First-principles data

| compound | space group | system | method | remark | result | experiment |
|---|---|---|---|---|---|---|
| monoclinic IrCo6 | No. 12 | - | MACE-MPA-0 (machine-learned potential) | without LO-TO splitting | highest Γ-point phonon frequency 221 cm^-1 | - |
| monoclinic WMoS3Se | No. 6 | isolated sheet, 2 layers | LDA | doubtful | conduction band minimum below the vacuum level 4.63 eV | - |
| TiSi | - | (100) thin film, about 7 Å thick | optB86b-vdW | - | DOS near EF (about ±0.2 eV) 0.671 states/eV per atom | - |
| orthorhombic NaO4Cl | Cmcm | (001) surface, 14.2 Å film | PBEsol | - | average nearest-neighbour interatomic distance 1.610 Å; height difference between the highest and lowest nuclei in the film 13.12 Å; shortest nearest-neighbor distance 1.444 Å | - |
| orthorhombic Ga2AlN3 | No. 44 | (010) face, 14.3 Å film | r2SCAN | - | ionization potential (IP) 6.12 eV | - |
| monoclinic In2Ga3PAs4 | No. 8 | Va_As[0] (site 4 of 4), 30-atom cell, from the pure elements | PBE | doubtful: it includes the strain energy of another functional's geometry | formation enthalpy 2.51 eV | - |
| rhombohedral GaInAsSb | No. 160 | C_As, 1 in 7 | PBE | doubtful | energy of substitution 2.94 eV | - |
| orthorhombic HfPtSi2 | No. 26 | (010) face, 6.8 Å film | PBE | - | work function Φ 3.39 eV | - |
| cubic S | No. 221 | (001) face, 5.1 Å film | PBEsol | - | work function Φ 5.52 eV | S (Fddd): work function = 5.4 eV |
| orthorhombic Si3GeSn2 | No. 44 | Va_Sn[0] (next to 2 Si and 2 Sn), 30-atom cell | PBE | - | DOS near EF (about ±0.4 eV) 0.158 states/eV per atom | - |
| monoclinic WMoS4 | No. 8 | isolated sheet, 2 layers | HSE06@PBE | doubtful | ionization potential (IP) 5.56 eV | - |
| GeSe2 | Ibam | - | PET-OMAD-S (machine-learned potential) | doubtful: it includes the strain energy of another functional's geometry | formation enthalpy -0.19 eV/atom | GeSe2 (phase not stated): formation enthalpy = -93.2 kJ/mol (single crystal, 298.15 K, mean of two discrepant calorimetric methods, uncertainty 12 kJ/mol, fluorine combustion) |
| orthorhombic ZrHf3O8 | No. 65 | (010) face, 10.4 Å film | HSE06@PBE | - | ionization potential (IP) 8.21 eV | - |
| orthorhombic CdHgSe2 | No. 31 | Al_Hg, 25% Al | revPBE | - | calculated energy gap between occupied and unoccupied states 0.000 eV | - |
| rock-salt BaTe | Fm-3m | (110) surface, 14.8 Å film | SevenNet-0 (machine-learned potential) | - | surface energy γ 0.38 J/m² | - |
| rhombohedral Ba2PCl | No. 166 | - | HSE06@PBE | - | calculated energy band gap 1.93 eV | - |
| ScInGaN3 | P3m1 | - | PBEsol | - | lowest optical phonon frequency at Γ (imaginary shown as negative) 110.8 cm^-1; ε∞ (isotropic average) 9.404; isotropically averaged refractive index n(λ → ∞) 3.067 | - |
| rhombohedral Zn2PI | No. 160 | isolated sheet, 1 layer | rev-vdW-DF2 | - | conduction-band effective mass 0.20 m_0 | - |
| orthorhombic NiGe | Pnma | (010) surface, 8.7 Å film | PBEsol | doubtful: it includes the strain energy of another functional's geometry | surface energy γ 1.69 J/m² | - |
| rhombohedral AsP | No. 160 | - | PBEsol | - | formation enthalpy 0.03 eV/atom | - |
| zinc-blende GaP | F-43m | - | PBE+D3(BJ) | - | calculated maximum bandgap in the neighbourhood of the Fermi energy 1.654 eV; calculated energy gap between occupied and unoccupied states 1.654 eV | band gap = 2.25 eV (p-type) |
| trigonal ZrSnSe4 | No. 164 | Bi_Sn, 1 in 4 | PBE+D3(BJ) | doubtful: the moment doesn't fit the electron count, so bands are partly filled on this k-mesh | total magnetization of the cell 0.550 μB; largest local magnetic moment (spin contribution) 0.048 μB | - |
| monoclinic MgTiTa2O8 | No. 3 | O_i[0], 24-atom cell | HSEsol | - | calculated maximum bandgap in the neighbourhood of the Fermi energy 4.192 eV; calculated energy gap between occupied and unoccupied states 4.192 eV | - |
| triclinic In4Ga2As3P3 | No. 1 | - | MACE-MPA-0 (machine-learned potential) | - | formation enthalpy -0.28 eV/atom | - |